At the r2SCAN meta-GGA level, orthorhombic PtPd₄Fe₂ [Immm] shows a Pt-site V_zz of 6.61 ×10²¹ V/m² and an EFG asymmetry parameter η at the Pt site of 0.33.
According to r2SCAN meta-GGA, cubic Ir₂NiTe₄ [Fd3̄m] has an Ir-site V_zz of -4.55 ×10²¹ V/m², an EFG asymmetry parameter η at the Ir site of 0.00, a magnitude of e²qQ/h at the Ir site of 89.8 MHz and a frequency of the uppermost Ir NQR line of 44.9 MHz.
At the HSE06 + SOC level, ScInSe2 [R-3m] shows a S (undoped, 300 K) of 464 μV K⁻¹ and a S (undoped, 600 K) of 224 μV K⁻¹.
According to r²SCAN with HSE06 band edges, Nb on Ti's site in Zn2Ti3O8 [P4332] (remark: further charges may be stable) has an E_c − ε(+1/0) of 0.24 eV.
According to r²SCAN+rVV10 with HSE06 band edges, BiOCl(001) (P4/nmm)/BaTiO₃(112̄0) (R3m) (remark: this method missed its lab check) has a conduction-band offset (BiOCl minus BaTiO₃) of -1.27 eV.
According to r²SCAN+rVV10, rhombohedral HfHgS₂ [R3m] has a Hg-site V_zz of 4.04 ×10²¹ V/m², an EFG asymmetry parameter η at the Hg site of 0.00, a magnitude of e²qQ/h at the Hg site of 37.8 MHz, a frequency of the uppermost Hg NQR line of 18.9 MHz and a Hf-site V_zz of -2.56 ×10²¹ V/m².
At the r²SCAN+rVV10 level, Ir-193 Mossbauer data on monoclinic IrI₃ [C2/m] shows an Ir quadrupole splitting of 0.62 mm/s, an Ir-site V_zz of 4.04 ×10²¹ V/m² and an EFG asymmetry parameter η at the Ir site of 0.05.
At the r²SCAN+rVV10 level, hexagonal Ce₅Sb₃ [P6₃/mcm] shows an interstitial electron count per f.u. of 0.21.
According to r²SCAN+rVV10 with HSE06 band edges, P63mc GaN(11-20) on Pnna BiNbO4(010) (remark: this method missed its lab check) has a conduction-band offset (GaN minus BiNbO₄) of 0.67 eV.
According to r2SCAN meta-GGA, monoclinic NiY₄Sb [P2₁/m] has a Sb-site V_zz of -10.1 ×10²¹ V/m² and an EFG asymmetry parameter η at the Sb site of 0.04.
At the r²SCAN+rVV10 level, Ti(H2PO4)(PO4) [P21/c] shows an rms vibrational amplitude of titanium along a single axis at T = 0 K of 0.039 Å, an rms vibrational amplitude of hydrogen along a single axis at T = 0 K of 0.148 Å, an rms vibrational amplitude of phosphorus along a single axis at T = 0 K of 0.042 Å and an rms vibrational amplitude of oxygen along a single axis at T = 0 K of 0.063 Å.
At the r2SCAN meta-GGA level, monoclinic Ca₂N₂S [C2/c] shows an RMS atomic displacement (S, a axis, 298 K) of 0.089 Å, a square root of the b-axis mean-square displacement of S at 298 K of 0.088 Å and a u_rms of S along c at 298 K of 0.090 Å.
At the HSE06 + SOC level, n-type carriers in olivine ScLiGeO₄ shows a Seebeck coefficient S at T = 300 K and doping concentration 1e+21 cm⁻³ of -18 μV K⁻¹.
At the r²SCAN + SOC level, trigonal SnFe₈Nb₃ [P3m1] shows a MAE density of -0.43 MJ/m³ and a magnetic anisotropy ΔE of -0.055 meV per magnetic atom.
At the r2SCAN meta-GGA level, monoclinic Ag₂La₄C [C2/m] shows a plasma frequency of 1.93 eV, an rms band velocity at the Fermi level of 2.43 ×10⁵ m/s, a ρλ of 34.3 ×10⁻¹⁶ Ω m², a smallest principal plasma frequency of 1.76 eV, a maximum plasma frequency of 2.10 eV and a ρλ product along the best axis of 29.3 ×10⁻¹⁶ Ω m².
According to r²SCAN + SOC, rhombohedral V₃Tl₂NaF₁₂ [R3̄m] has a MAE density of 0.10 MJ/m³, a magnetic anisotropy ΔE of 0.058 meV per magnetic atom, a magnetic anisotropy field H_K of 1.0 T, a magnetic hardness parameter √(K/(μ₀M_s²)) of 1.42 and an upper bound on (BH)_max of 12 kJ/m³.